Simulation summary

formula; case; functional; remark; result
surface decomposition of SiCHCH2* to CH2CH* + Si* on the Al termination of θ-CuAl2(001); -; harmonic transition-state theory on optB88-vdW//rev-vdW-DF2; "the same calculation in rev-vdW-DF2 missed its lab check on barriers; the surface itself rearranges"; "log10(k_f/s⁻¹) at 200 °C 7.3; log10(k_f/s⁻¹) at 300 °C 8.3; log10(k_f/s⁻¹) at 400 °C 9.1; 300 °C reverse rate constant per site at unit coverages, log10(k/s⁻¹) 0.6"
an isolated pair of neutral Fe and Cu atoms; lowest electronic state found, relative to the separate atoms; scalar-relativistic ωB97M-V; not checked against measurements; "potential energy of interaction with the atoms 0.6 Å apart 616.7 eV; potential energy of interaction with the atoms 0.7 Å apart 347.7 eV; potential energy of interaction with the atoms 0.8 Å apart 207.5 eV; potential energy of interaction with the atoms 0.9 Å apart 126.9 eV; potential energy of interaction with the atoms 1 Å apart 77.77 eV; potential energy of interaction with the atoms 1.1 Å apart 48.02 eV"